DFT results

Within DD-RSH-CAM with spin-orbit coupling, tetragonal MgCdBe₂Te₄ (I4̄, No. 82) is found to have a computed E_g of 2.91 eV.
monoclinic BaP₃ (C2/m, No. 12) was studied in DFT-HSE06, where its computed E_g equals 1.17 eV.
NaHSe (Cc) was studied in DD-r2SCANH with spin-orbit coupling, where its computed E_g equals 5.27 eV.
orthorhombic KCrI₃ (Pnma, No. 62) was studied in DFT-PBE, where its computed E_g equals 0.00 eV.
rhombohedral erbium chloride (R3̄c, No. 167) was studied in DFT-HSE06 (remark: 4f levels left out), where its computed E_g equals 6.16 eV.
NaHSO4 (P1) was studied in DD-r2SCANH, where its computed E_g equals 10.48 eV.
monoclinic Hg₃IBr₅ (Cc, No. 9) was studied in DFT-HSE06, where its computed E_g equals 3.02 eV.
cubic TlTaF₆ (Fm3̄m, No. 225) was studied in DFT-HSE06, where its computed E_g equals 6.34 eV.